We ran HSE06 on r2SCAN geometries on a Ga atom (bonded to 6 O at 1.92 to 2.23 Å) in am-InGaZnO4 (defect-free, melt-quenched sample 6) (remark: such values missed their lab check; a learned potential made the glass) and found that its gallium-71 quadrupolar coupling C_Q is 12.1 MHz.